DFT results

CdMgSTe (11-20) surface [No. 160], thickness t = 10.8 Å; optB86b-vdW (remark: doubtful: it includes the strain energy of another functional's geometry); specific surface energy 0.4 J/m²
Hf2WSi2 [P4/mbm], (101) surface, 13.0 Å film; SevenNet-l3i5 (machine-learned potential); specific surface energy 2.3 J/m²
AsCTi2 (11-20) surface [No. 166], thickness t = 7.9 Å; r²SCAN; specific surface energy 1.9 J/m²
AgPd5 (1 1 0) surface [No. 123], thickness t = 11.7 Å; r2SCAN+SOC (remark: doubtful: it includes the strain energy of another functional's geometry); specific surface energy 1.6 J/m²
MgHgBeS3 [P3m1], (11-20) surface, 5.8 Å film; WC (remark: doubtful: it includes the strain energy of another functional's geometry); specific surface energy 0.5 J/m²
AlCuGa (1 0 0) surface [No. 129], thickness t = 4.1 Å; GGA-PBEsol; specific surface energy 1.2 J/m²
PScZr2 (0 1 0) surface [No. 63], thickness t = 10.4 Å; r2SCAN+SOC; specific surface energy 1.6 J/m²
KPrTe2 (11-20) surface [No. 166], thickness t = 4.6 Å; PET-OMat-S (machine-learned potential); specific surface energy 0.3 J/m²
AgFSrTe (1 0 0) surface [No. 129], thickness t = 6.4 Å; HSE; specific surface energy 0.5 J/m²
NiSiO3 (nickel metasilicate) [No. 15], (0 0 1) face, thickness t = 9.7 Å; optB88-vdW (remark: doubtful: it includes the strain energy of another functional's geometry); specific surface energy 1.4 J/m²
MgCd2Hg2Te5 [R3m], (11-20) surface, 4.6 Å film; PET-MAD-S 1.6 (machine-learned potential); specific surface energy 0.2 J/m²
GePdZr (0 1 0) surface [No. 11], thickness t = 3.9 Å; r²SCAN; specific surface energy 1.8 J/m²